Calculated properties

Within PBEsol, the band of the twist of SiH2 bonded to Cl and Sn (one mode per cell) at the reacting site after the step SiH2Cl2(g) → SiH2Cl* + Cl* (at the two atoms of one dimer (bare Si and bare Sn)) on otherwise H-terminated Si(001)-2×1 (computational cell 2.4 nm² in area) (remark: not checked against measurements; the product may have lower forms) is found to have an absolute IR intensity A per cell (E-field perpendicular to the surface) of 0.4 km/mol.

Within r2SCAN+rVV10, the band of the O-H stretch of weakly hydrogen-bonded OH bonded to Si (one mode per cell) at the reacting site after the step O-HfCl3* + H2S → O-HfCl2(SH)* + HCl (earlier: HfCl4 binds at O-H and loses Cl as HCl) on hydroxylated (101) face of α-cristobalite SiO₂ with 4.9 OH nm⁻² present as single silanols (computational cell 1.6 nm² in area) (remark: not checked against measurements; the product may have lower forms) is found to have an absolute IR intensity A per cell (E-field perpendicular to the surface) of 220 km/mol.